Calculated properties

formula, space group, system, functional, remark, result
substitutional Cl at the O site in amorphous InGaZnO4 quenched at 270 K/ps, -, "n-type limit (E_F at the CBM), references ½Cl2 and ½O2", r²SCAN, "a learned potential made the glass; not checked against measurements; some of its traps are shallow in r2SCAN, and may ionise in a larger cell", "root-mean-square deviation of the formation energy from its site average, charge -1 0.82 eV"
amorphous In-Ga-Zn-O (In:Ga:Zn = 3:1:2), -, "O atom (bonded to 2 In and 2 Zn; 3.37 Å from the defect) at interstitial H (charge -1; as a hydroxyl; nearest metals Zn at 2.4 Å, Zn at 2.4 Å, Zn at 2.6 Å, In at 2.6 Å and In at 2.7 Å)", r²SCAN, "such values missed their lab check; a learned potential made the glass; it may ionize in a larger cell; metals trap two of the electrons, and in HSE06 such forms are almost never as stable as charge +1", ¹⁷O NMR quadrupolar coupling parameter C_Q 3.07 MHz; quadrupolar asymmetry parameter η_Q 0.82
Ga-Zn-O in the amorphous phase (Ga:Zn at. ratio 1:2), -, "Ga atom (bonded to 4 O; 2.88 Å from the defect) at interstitial H (charge -1; as H on metal; nearest metals Zn at 1.6 Å, Zn at 1.8 Å, Ga at 2.8 Å, Ga at 2.9 Å and Ga at 3.1 Å)", r²SCAN, such values missed their lab check; a learned potential made the glass; usually not the lowest form at this charge, ⁷¹Ga quadrupolar coupling constant C_Q -10.3 MHz; quadrupolar asymmetry parameter η_Q 0.29
gaseous Y(SiH3)3⁺, -, "doublet, rearranged, cation of: tris(silyl)yttrium", ωB97X-D3(BJ), -, shortest Y–Si distance 2.792 Å
ionizing collision of an electron with a free TeH molecule yielding Te + H⁺ + 2e, -, -, B2GP-PLYP-D3(BJ)//ωB97X-D3(BJ), not checked against measurements, thermodynamic threshold energy at 0 K 16.22 eV
C-type Y2O3, -, "H_i, charge +1, C1 symmetry, local vibrational mode: the highest of 3, mainly a stretch of O-H", RPBE at r²SCAN's lattice, "rough, as the stretch pulls hard on its neighbours", harmonic vibrational wavenumber 3152 1/cm
decomposition of adsorbed Ta(NH)F4 to adsorbed Ta(NH)F3 and adsorbed F on the nitrogen-terminated (10-11) face of ε-TaN, -, -, optB88-vdW//rev-vdW-DF2, this method puts whole depositions too far uphill, "surface reaction energy ΔE, each adsorbate in its own cell -1.20 eV"
alpha-Al2O3, R-3c, "vacancy of Al, net spin 2 μB at charge +1 and 3 μB at charge 0, in a metastable form at charge 0", DD-r²SCAN, such values missed their lab check, "vertical transition energy for radiative electron capture, initial charge state +1 2.79 eV; vertical excitation energy from the defect level to the CBM, initial charge state 0 9.58 eV; photon energy of vertical emission on hole capture at charge 0, if radiative 0.57 eV; vertical photoionization energy for hole emission from charge state +1 7.36 eV"
"pseudomorphic Ni/WC(0001) with a clean, W-terminated substrate", -, -, r²SCAN+rVV10, this method missed its lab check on wetting, "differential formation energy per atom of monolayer 1, unstrained bulk metal reference (wetting if negative) -0.15 eV; formation energy per atom of monolayer 2 relative to the unstrained bulk metal 0.41 eV; formation energy per atom of monolayer 3 relative to the unstrained bulk metal 0.61 eV; energy per unit area to cover the bare substrate with one monolayer taken from the bulk metal -0.33 J m⁻²; E_b(1 ML) = (E_slab + N E_atom − E_ML/slab)/N 5.00 eV"
regular Zn-O bond near the a-HfO2/a-InGaZnO4 interface, -, "0.4 Å into the amorphous HfO2 from interface 1, total charge 0, reaction: among the atoms of Zn-O + HF, a step that breaks Ga-O, Ga-O, Zn-O, Zn-O, O-H, Hf-O and Hf-O and forms Zn-O, O-H and Hf-O", HISS, "one path at one site in one model; a more direct path may be much lower; more than one step, with one saddle converged; not checked against measurements", E_a (forward) 2.18 eV; E_TS − E_FS 2.55 eV
amorphous SiBCN with 8% H (modelled as Si28B24N54C8H10), -, "reaction B-C + H2 → B-H + H-C of one molecule with one B-C bond, at one 1.55 Å bond picked as typical, with the attacked B bonded to 2 N and 1 C, and the leaving C to 2 B and 2 Si at angles of 99°, 111° and 118° to the bond, with the molecule beside it, before it reacts", r²SCAN+rVV10, the glass is a bond-switching model, net atomic charge on the attacked B (Bader) 2.18 e; net Bader charge on the departing C -2.74 e; atoms-in-molecules (AIM) net charge of the molecule's attacking hydrogen -0.02 e; Bader charge on the transferred H atom 0.00 e
WCl5 on AlN(0001) terminated by a 3:1 mix of NH2 and NH3 on the top Al atoms, -, associative (non-dissociative) adsorption at 1.00 nm⁻², r²SCAN+rVV10, not checked against measurements; the slab has an unscreened polarization field; a bond of the surface opens, "E_slab+ads − E_slab − E_ads,free -0.94 eV"